DFT results

Q: What does DFT-r2SCAN give for CaRh₂GaSi (I4mm) (10 GPa)?
A: The DOS near E_F (about ±0.2 eV) is 0.385 states/eV per atom.

Q: What does HSE12 give for AuCu I?
A: The DOS near E_F (about ±0.2 eV) is 0.174 states/eV per atom.